Simulation summary

At the DFT (PBEsol) level, Bi substituting for S (site 3 of 4) in RbNbS3 [Cm] (1 in 18) shows a lattice constant a of 9.673 Å, a lattice constant b of 14.00 Å, a lattice constant c of 6.090 Å and a change in volume per atom of -1.163 %.
At the DFT (r2SCAN) level, Hg substituting for Cd (next to 4 S) in Cd2ZnS2Te [P3m1] (1 in 8) shows a lattice constant a of 4.183 Å, a lattice constant c of 10.48 Å, a mean distance from the doped site to its 4 nearest neighbours of 2.579 Å and a change in volume per atom of 0.211 %.
According to DFT (r2SCAN), P substituting for C (site 1 of 2) in GeSiC [Cm] (1 in 12) has a lattice constant a of 11.42 Å, a lattice constant b of 3.443 Å, a lattice constant c of 4.932 Å, a mean distance from the doped site to its nearest neighbour of 1.802 Å and a change in volume per atom of 3.130 %.
According to r2SCAN+D3(BJ), sodium replacing tantalum (NaTa) (site 2 of 2) in 4Hb-TaSe₂ [P6₃/mmc] (Na doping level: 6.25%) has a lattice constant a of 3.486 Å, a lattice constant c of 25.17 Å, a mean distance from the doped site to its 6 nearest neighbours of 2.731 Å and a change in volume per atom of 0.872 %.
At the DFT (PBEsol) level, a two-dimensional crystal of NiCuC₄N₄ shows a lattice constant a of 6.914 Å and a height between the outermost atoms of 0.000 Å.
According to r2SCAN+D3(BJ), BiSb₃Se₄Te₂ [P1] has a lattice constant a of 4.137 Å, a lattice constant b of 7.188 Å and a lattice constant c of 10.24 Å.
At the DFT (r2SCAN) level, osmium replacing iron (OsFe) in FeNiZn₂ [P4mm] (1 out of 8) shows a lattice constant a of 2.627 Å, a lattice constant c of 7.205 Å, a mean distance from the doped site to its 12 nearest neighbours of 2.593 Å and a change in volume per atom of 0.523 %.
At the DFT (r2SCAN) level, lead replacing antimony (PbSb) (site 2 of 2) in Ba₃Sb₂O [Pbam] (1 out of 16) shows a lattice constant a of 12.61 Å, a lattice constant b of 12.90 Å, a lattice constant c of 5.081 Å, a mean distance from the doped site to its nearest neighbour of 2.908 Å and a change in volume per atom of 0.544 %.
At the DFT (r2SCAN) level, Ca substituting for Zr (8-fold site) in Mn5Si3-type Zr5Si3 [P63/mcm] (5% Ca) shows a lattice constant a of 8.012 Å, a lattice constant c of 5.607 Å, a mean distance from the doped site to its 8 nearest neighbours of 2.883 Å and a change in volume per atom of 1.055 %.
At the DFT (r2SCAN) level, ThP2S6 [P42/m] shows a lattice constant a of 7.017 Å, a lattice constant c of 9.936 Å, a density of 3.302 g/cm³, a mean distance to the nearest neighbour of 2.110 Å and a shortest distance between two atoms of 2.010 Å.
According to DFT (PBEsol), Y₃Rh₈Ga [Cm] has a lattice constant a of 9.041 Å, a lattice constant b of 5.220 Å and a lattice constant c of 9.023 Å.
At the hybrid DFT (HSE06) level, Cs5CuAs2 [R-3m] shows a lattice constant a of 6.258 Å and a lattice constant c of 28.16 Å.